Relaxed structures from a DFT study of the reaction H2O(g) → OH* + H* (dissociative adsorption) at neighbouring atoms of two dimers in one row (bare Si and bare Si) on clean Si(001)-2×1

They can include metastable forms and reference structures, such as a clean host or a free molecule. Learned potentials proposed many of the starting structures, and made any amorphous part.

A slab (H34OSi112), relaxed in r2SCAN+rVV10 with the first 64 atoms held:
147
Lattice="15.3748 0 0 0 15.3748 0 0 0 25" pbc="T T F"
H 1.922 0.789 6
H 5.766 0.789 6
H 9.609 0.789 6
H 13.453 0.789 6
H 1.922 3.055 6
H 5.766 3.055 6
H 9.609 3.055 6
H 13.453 3.055 6
H 1.922 4.633 6
H 5.766 4.633 6
H 9.609 4.633 6
H 13.453 4.633 6
H 1.922 6.899 6
H 5.766 6.899 6
H 9.609 6.899 6
H 13.453 6.899 6
H 1.922 8.476 6
H 5.766 8.476 6
H 9.609 8.476 6
H 13.453 8.476 6
H 1.922 10.742 6
H 5.766 10.742 6
H 9.609 10.742 6
H 13.453 10.742 6
H 1.922 12.32 6
H 5.766 12.32 6
H 9.609 12.32 6
H 13.453 12.32 6
H 1.922 14.586 6
H 5.766 14.586 6
H 9.609 14.586 6
H 13.453 14.586 6
Si 1.922 1.922 6.968
Si 5.766 1.922 6.968
Si 9.609 1.922 6.968
Si 13.453 1.922 6.968
Si 1.922 5.766 6.968
Si 5.766 5.766 6.968
Si 9.609 5.766 6.968
Si 13.453 5.766 6.968
Si 1.922 9.609 6.968
Si 5.766 9.609 6.968
Si 9.609 9.609 6.968
Si 13.453 9.609 6.968
Si 1.922 13.453 6.968
Si 5.766 13.453 6.968
Si 9.609 13.453 6.968
Si 13.453 13.453 6.968
Si 0 1.922 8.327
Si 3.844 1.922 8.327
Si 7.687 1.922 8.327
Si 11.531 1.922 8.327
Si 0 5.766 8.327
Si 3.844 5.766 8.327
Si 7.687 5.766 8.327
Si 11.531 5.766 8.327
Si 0 9.609 8.327
Si 3.844 9.609 8.327
Si 7.687 9.609 8.327
Si 11.531 9.609 8.327
Si 0 13.453 8.327
Si 3.844 13.453 8.327
Si 7.687 13.453 8.327
Si 11.531 13.453 8.327
Si 3.879 -0.001 9.695
Si 7.65 -0.001 9.695
Si 15.327 0 9.675
Si 3.891 3.844 9.677
Si 7.647 3.845 9.678
Si 11.561 3.845 9.698
Si 15.337 3.843 9.694
Si 3.879 7.685 9.691
Si 7.652 7.687 9.692
Si 11.578 7.684 9.671
Si 15.331 7.687 9.673
Si 3.888 11.533 9.671
Si 7.648 11.532 9.672
Si 11.577 11.536 9.685
Si 15.341 11.532 9.692
Si 11.567 15.373 9.68
Si 1.902 0 10.94
Si 1.939 3.844 10.939
Si 1.905 7.687 10.939
Si 9.63 7.677 10.935
Si 1.941 11.531 10.939
Si 9.606 11.54 10.926
Si 9.59 3.854 10.958
Si 9.618 15.371 10.955
Si 13.448 0 11.128
Si 5.77 3.847 11.132
Si 13.454 7.686 11.124
Si 5.765 11.534 11.118
Si 5.766 0 11.162
Si 13.45 3.845 11.158
Si 5.763 7.68 11.153
Si 13.456 11.532 11.155
Si 9.634 9.616 12.223
Si 1.919 1.922 12.267
Si 9.602 1.923 12.275
Si 1.919 5.765 12.267
Si 9.591 5.774 12.291
Si 1.925 9.609 12.266
Si 9.596 13.442 12.282
Si 1.918 13.452 12.267
Si 5.763 9.622 12.528
Si 13.454 9.596 12.543
Si 5.765 1.936 12.554
Si 13.447 1.908 12.552
Si 5.773 5.754 12.562
Si 13.445 5.779 12.55
Si 5.763 13.435 12.553
Si 13.448 13.464 12.552
Si 7.829 9.699 13.698
Si 0.102 1.81 13.801
Si 11.418 1.813 13.804
Si 3.735 2.036 13.802
Si 7.789 2.032 13.812
Si 3.737 5.652 13.799
Si 7.799 5.687 13.829
Si 0.101 5.879 13.8
Si 11.42 5.886 13.808
Si 0.107 9.496 13.798
Si 11.426 9.485 13.788
Si 3.744 9.722 13.798
Si 3.734 13.339 13.801
Si 7.779 13.321 13.826
Si 0.103 13.564 13.803
Si 11.419 13.557 13.811
Si 2.862 0.001 14.532
Si 0.976 3.845 14.532
Si 10.548 3.853 14.531
Si 2.863 7.687 14.527
Si 0.979 11.529 14.533
Si 10.554 11.512 14.523
Si 8.655 15.366 14.547
Si 8.558 7.723 14.736
Si 8.32 11.469 15.231
Si 0.64 0 15.259
Si 10.878 -0.001 15.254
Si 3.199 3.846 15.261
Si 8.333 3.849 15.257
Si 0.641 7.688 15.258
Si 10.888 7.693 15.268
Si 3.204 11.529 15.261
O 7.849 8.089 16.526
H 7.739 9.064 16.587
H 8.532 7.848 17.176

A slab (H34OSi112), relaxed in r2SCAN+rVV10 with the first 64 atoms held:
147
Lattice="15.3748 0 0 0 15.3748 0 0 0 25" pbc="T T F"
H 1.922 0.789 6
H 5.766 0.789 6
H 9.609 0.789 6
H 13.453 0.789 6
H 1.922 3.055 6
H 5.766 3.055 6
H 9.609 3.055 6
H 13.453 3.055 6
H 1.922 4.633 6
H 5.766 4.633 6
H 9.609 4.633 6
H 13.453 4.633 6
H 1.922 6.899 6
H 5.766 6.899 6
H 9.609 6.899 6
H 13.453 6.899 6
H 1.922 8.476 6
H 5.766 8.476 6
H 9.609 8.476 6
H 13.453 8.476 6
H 1.922 10.742 6
H 5.766 10.742 6
H 9.609 10.742 6
H 13.453 10.742 6
H 1.922 12.32 6
H 5.766 12.32 6
H 9.609 12.32 6
H 13.453 12.32 6
H 1.922 14.586 6
H 5.766 14.586 6
H 9.609 14.586 6
H 13.453 14.586 6
Si 1.922 1.922 6.968
Si 5.766 1.922 6.968
Si 9.609 1.922 6.968
Si 13.453 1.922 6.968
Si 1.922 5.766 6.968
Si 5.766 5.766 6.968
Si 9.609 5.766 6.968
Si 13.453 5.766 6.968
Si 1.922 9.609 6.968
Si 5.766 9.609 6.968
Si 9.609 9.609 6.968
Si 13.453 9.609 6.968
Si 1.922 13.453 6.968
Si 5.766 13.453 6.968
Si 9.609 13.453 6.968
Si 13.453 13.453 6.968
Si 0 1.922 8.327
Si 3.844 1.922 8.327
Si 7.687 1.922 8.327
Si 11.531 1.922 8.327
Si 0 5.766 8.327
Si 3.844 5.766 8.327
Si 7.687 5.766 8.327
Si 11.531 5.766 8.327
Si 0 9.609 8.327
Si 3.844 9.609 8.327
Si 7.687 9.609 8.327
Si 11.531 9.609 8.327
Si 0 13.453 8.327
Si 3.844 13.453 8.327
Si 7.687 13.453 8.327
Si 11.531 13.453 8.327
Si 3.879 0.001 9.695
Si 7.65 0.002 9.695
Si 11.567 0.002 9.679
Si 15.327 0 9.676
Si 3.889 3.842 9.671
Si 7.648 3.843 9.672
Si 11.575 3.839 9.686
Si 15.34 3.843 9.693
Si 3.879 7.689 9.691
Si 7.652 7.689 9.691
Si 11.578 7.69 9.67
Si 15.33 7.688 9.674
Si 3.89 11.53 9.676
Si 7.647 11.53 9.677
Si 11.562 11.53 9.697
Si 15.335 11.531 9.695
Si 1.902 0 10.942
Si 1.942 3.844 10.938
Si 9.605 3.835 10.929
Si 1.905 7.687 10.939
Si 9.63 7.696 10.934
Si 1.939 11.53 10.938
Si 9.618 0.005 10.954
Si 9.592 11.523 10.955
Si 13.448 -0.001 11.129
Si 5.767 3.842 11.12
Si 13.453 7.689 11.125
Si 5.769 11.53 11.129
Si 5.766 0.003 11.161
Si 13.455 3.843 11.156
Si 5.763 7.693 11.152
Si 13.448 11.528 11.161
Si 9.632 5.759 12.225
Si 1.92 1.924 12.268
Si 9.598 1.931 12.282
Si 1.924 5.766 12.265
Si 1.917 9.609 12.266
Si 9.599 9.602 12.285
Si 1.92 13.451 12.268
Si 9.603 13.453 12.272
Si 5.77 5.754 12.532
Si 13.45 5.778 12.544
Si 5.766 1.941 12.554
Si 13.448 1.909 12.553
Si 5.771 9.622 12.556
Si 13.438 9.593 12.556
Si 5.765 13.441 12.551
Si 13.444 13.464 12.553
Si 7.834 5.682 13.712
Si 0.103 1.809 13.803
Si 11.42 1.815 13.812
Si 3.736 2.038 13.802
Si 7.782 2.057 13.827
Si 3.746 5.652 13.796
Si 0.105 5.876 13.796
Si 11.421 5.89 13.788
Si 0.099 9.494 13.801
Si 11.414 9.475 13.82
Si 3.737 9.727 13.798
Si 7.802 9.696 13.813
Si 3.737 13.341 13.801
Si 7.789 13.345 13.807
Si 0.101 13.562 13.8
Si 11.414 13.556 13.805
Si 2.864 0.002 14.532
Si 8.655 0.011 14.545
Si 0.979 3.843 14.534
Si 10.556 3.861 14.522
Si 2.862 7.688 14.52
Si 0.975 11.528 14.535
Si 10.543 11.514 14.534
Si 8.565 7.669 14.739
Si 8.325 3.906 15.239
Si 3.205 3.848 15.262
Si 0.644 7.684 15.256
Si 10.892 7.668 15.292
Si 3.2 11.532 15.263
Si 8.324 11.527 15.253
Si 0.641 15.372 15.257
Si 10.877 15.373 15.254
O 7.734 7.444 16.515
H 6.794 7.68 16.52
H 7.792 6.498 16.758
